DFT results

the reaction MoOCl4(g) + 4 SiH3CH3(g) → MoSi2(s) + 2 SiCl2(g) + CO(g) + 15/2 H2(g) + 3 CH3(g) was studied in CCSD(T) with measured sublimation enthalpies and rev-vdW-DF2's formation energy of the solid, where its reaction enthalpy at 298 K equals 5.27 eV. Within LAK, Au$_2$Pb (Fd$\bar{3}$m) (r2SCAN structure) is found to have a ballistic conductance per unit area across the (001) plane of 0.162 ×10¹⁵ S/m², a ballistic conductance per unit area across the (110) plane of 0.173 ×10¹⁵ S/m² and a ballistic conductance per unit area across the (111) plane of 0.178 ×10¹⁵ S/m². The etch step (*N)2(*NH)Si(OH) + HF(g) → (*N)2(*NH)SiF + H2O(g) (HF replacing OH) on β-Si3N4(0001) with 6.0 NH2 and 6.0 NH per nm² (1.50 nm² cell) was studied in transition-state theory on rev-vdW-DF2//r²SCAN+rVV10 (remark: r2SCAN+rVV10 missed its lab check on barriers), where its log10 of the reaction rate per free site in s⁻¹ from the gas phase at 1 Torr and 250 °C equals -7.3, its log10 of the reaction rate per free site in s⁻¹ from the gas phase at 1 Torr and 600 °C equals -3.4, its log10 of the elementary-step rate constant in s⁻¹ from the adsorbed state at T = 25 °C equals -15.9, its log10 of the elementary-step rate constant in s⁻¹ from the adsorbed state at T = 250 °C equals -3.9 and its log10 of the elementary-step rate constant in s⁻¹ from the adsorbed state at T = 600 °C equals 2.5. A surface Ru atom (bonded to O and 9 Ru, and to Cl of the adsorbate; 1.1 Å below the adsorbate-free surface's top heavy atom; one of 2 alike) beside intact adsorbed MoCl5 on Ru(0001) with a quarter monolayer of atomic oxygen adsorbed at hcp hollows in a (2×2) arrangement (coverage 0.99 per nm²) was studied in PBEsol ΔSCF on r²SCAN+rVV10 geometries (remark: its lab check passed, but had no case like this; at best metastable, as a reacted form is lower), where its Ru 3d5/2 core-electron binding energy (CEBE) from E$_F$ on a scale anchored to one measured line equals 280.15 eV and its E$_B$(Ru 3d5/2) − E$_B$(substrate Ru 3d5/2) equals 0.16 eV. A complex of an O dopant on a N site and H at an interstitial site (O$_{N}$–H$_{i}$) in aluminum nitride (charge +1, spin 1/2, about Cs symmetry, nucleus: Al with 4 N at 1.88 to 1.90 Å, 4.01 Å from the atom with the most spin) was studied in r²SCAN on HSE06 geometries (remark: this charge is never the stable one; the isotropic part lacks core polarization), where its isotropic component of the aluminum-27 hyperfine interaction equals 22.2 MHz and its b(²⁷Al) = (A$_∥$ − A$_{iso}$)/2 equals 2.21 MHz. Within r²SCAN+rVV10, a perovskite cell of 8 SrTiO$_3$ units with 4 of its strontium atoms replaced by barium (one quasi-random cell, (001) film clamped to the lattice of LaNiO3, space group P42mc, pseudocubic axes a ≤ b) (remark: not checked against measurements; functionals give different forms of the perovskite cell; for one orientation of the dopants) is found to have an a-axis length of 3.806 Å, a b of 3.806 Å, a unit-cell edge length c of 4.239 Å, a unit-cell volume per formula unit (V/Z) of 61.40 Å^3 and a ⟨B–X–B⟩ angle (B = octahedral cation, X = bridging anion) of 167.3 degrees. gaseous OsMe (name: methylosmium) was studied in r²SCAN-D4//ωB97X-D3(BJ) (remark: not checked against measurements; a ground state's spin is unsure), where its electron affinity E(optimized neutral) − E(optimized anion) equals 1.08 eV and its vertical detachment energy of the anion equals 1.12 eV. the gas-phase electron-impact dissociative ionization e + SiHClBrI → SiHClBr⁺ + I + 2e was studied in r²SCAN-D4//ωB97X-D3(BJ) (remark: not checked against measurements), where its 0 K thermochemical limit for the reaction equals 10.83 eV. Within r²SCAN, a vacancy on the Mo sublattice (VMo) in 2H-molybdenum(IV) sulfide (P6$_3$/mmc) (net spin 0 μB at charge 0 and 1 μB at charge -1) (remark: the spin is unsure; may be a broken-symmetry spin state) is found to have a configuration coordinate displacement ΔQ for the 0/-1 transition of 0.38 amu^½ Å and a maximum displacement of any atom between the q = 0 and q = -1 geometries of 0.02 Å. wurtzite Ga0.75Sc0.25N with Y on 4.17% of the cation sites (stress-free, one quasi-random Ga34Sc12Y2N48 cell) was studied in LDA (remark: the same calculation in r2SCAN+rVV10 missed its lab check), where its ε$_{xx}$^∞ (x ⊥ c) equals 6.16 and its high-frequency dielectric constant parallel to the c axis equals 6.30. gaseous CdH2⁺ (doublet, cation of: cadmium dihydride) was studied in ωB97X-D3(BJ), where its Cd–H interatomic distance (central atom to ligand) equals 1.763 Å and its ∠H–Cd–H equals 127 degrees. Within ωB97X-D3(BJ), gaseous MoCpH(CO)2 (name: dicarbonyl(cyclopentadienyl)hydridomolybdenum) (remark: a ground state's spin is unsure) is found to have a minimum center–ligand bond length r(Mo–C) of 1.981 Å, a longest Mo–C distance from the central atom to a ligand of 2.364 Å, a Mo–H interatomic distance (central atom to ligand) of 1.671 Å, a ∠C–Mo–C of 102 degrees, a C–Mo–Ct angle (Ct = cyclopentadienyl centroid) of 126 degrees and a bond angle ∠(C–Mo–H) of 69 degrees. the gas-phase dissociative electron attachment e⁻ + AsH2(tBu) → AsH2 + tBu⁻ was studied in ωB97M-V//ωB97X-D3(BJ) (remark: not checked against measurements), where its 0 K thermochemical limit for the reaction equals 2.52 eV. Within RPBE + Boltzmann transport, PdCd (P4/mmm) (remark: the same calculation in r2SCAN missed its lab check) is found to have an electron mean free path λ along a at 295 K, from the ρλ product and the phonon-limited resistivity of 30.2 nm, a c-axis electron mean free path at 295 K, ρλ/ρ$_{ph}$ of 35.8 nm, a current-weighted electron mean free path along the a axis at 295 K of 33.4 nm and a λ$_e$ along c (current-weighted, T = 295 K) of 36.4 nm. pseudomorphic V on Ru(0001) (3 monolayers) was studied in r²SCAN+rVV10, where its work function equals 4.56 eV, its closest film–substrate contact to Ru, first film layer equals 2.50 Å, its Bader charge q per atom, first atomic layer equals 0.36 e, its top-layer spin magnetic moment per atom (Hirshfeld, absolute value) equals 1.18 μB and its d-band center of the top layer relative to the Fermi level equals 0.69 eV. A N dopant on a P site (NP) in indium(III) phosphide (charge 0, atom: In with 1 N at 2.25 Å and 3 P at 2.59 Å, 2.2 Å from the defect) was studied in PBEsol ΔSCF on r²SCAN geometries (remark: such values missed their lab check, which had only other elements; one k-point can split like atoms by about 0.3 eV), where its ΔE$_B$(In 3d) relative to the perfect crystal equals 0.11 eV. Within r²SCAN-D4//ωB97X-D3(BJ), gaseous ZrO (name: zirconium monoxide) (remark: not checked against measurements; a ground state's spin is unsure) is found to have a vertical EA of 1.02 eV and an electron affinity E(optimized neutral) − E(optimized anion) of 1.08 eV. polar orthorhombic (Pca21) Hf0.5Zr0.5O2 with Gd on 6.25% of the cation sites and compensating vacancies on 1.56% of the O sites ((111) film at 0% biaxial strain, one quasi-random Hf15Zr15Gd2O63 cell, uniform polarization reversal through the tetragonal structure) was studied in r²SCAN (remark: the same calculation in r2SCAN+rVV10 missed its lab check; real films switch at far lower fields), where its forward intrinsic coercive field (maximum-slope estimate from the switching path) equals 11.5 MV/cm and its homogeneous-switching coercive field from the path's steepest slope, backward equals 8.1 MV/cm. the gas-phase reaction CoI2 + H2 → CoHI + HI was studied in ωB97M(2)//PBE0-D3(BJ) (remark: not checked against measurements; the saddle lies below the separated products; spin-orbit coupling is treated only roughly; oxidative addition wasn't searched), where its one-step enthalpic barrier at 298 K, measured from the isolated reactants equals 145.7 kJ/mol. Within rev-vdW-DF2, RhCl on the (211) surface of rhodium precovered with 7.5 oxygen atoms per nm² (1.07 nm² cell) (remark: this method missed its lab check on clean surfaces; the layer rearranges into a higher form than its reference, and a lower one may exist) is found to have a formation energy w.r.t. Rh(s) + HCl(g) + H$_2$(g) of -0.52 eV and a change in adsorption energy relative to the clean surface (positive = weaker binding) of 0.65 eV. Within PBEsol, wurtzite AlN co-doped with Be (4.17% of cation sites) and Sn (4.17% of cation sites) (stress-free, one quasi-random Al44Be2Sn2N48 cell) (remark: the same calculation in r2SCAN+rVV10 missed its lab check) is found to have an ε$_{xx}$^∞ (x ⊥ c) of 4.69 and a high-frequency dielectric constant parallel to the c axis of 4.93. vacancy-compensated Ca-doped Hf$_{0.5}$Zr$_{0.5}$O$_2$ (monoclinic, P21/c) with 6.25% Ca on cation sites and 3.12% vacancies on O sites (clamped to the polar phase's (111) plane at 0% biaxial strain, in its own lowest orientation, one quasi-random Hf15Zr15Ca2O62 cell) was studied in HSE06 on r²SCAN+rVV10 geometries (remark: not checked against measurements; the monoclinic phase is strongly distorted), where its calculated bandgap energy (counting any defect levels) equals 5.25 eV. The reaction 1/2 H2(g) → H(surface) on Al(110) surface carrying 2.2 adsorbed hydrogen atoms per nm², with no termination before adsorption (0.90 nm² cell) was studied in r²SCAN+rVV10 (remark: this method missed its lab check), where its mean reaction energy between zero coverage and this coverage equals 0.02 eV and its average ΔE of reaction over the coverage range from 1.1 per nm² to the present coverage equals 0.02 eV. Within r²SCAN, a substrate-free layer, 0.62 nm thick, parallel to the (111) plane of nickel disilicide (Fm$\bar{3}$m) (6 atomic layers, both faces Si-terminated and cut 0.78 Å above the next Ni layer, with 8 Cl atoms/nm² adsorbed in an ordered layer on the top face, 300 K, current along [10-1], by projection on atomic spheres) is found to have a layer-resolved ballistic conductance fraction (layer 6 from the top, Si plane) of 9.9 %.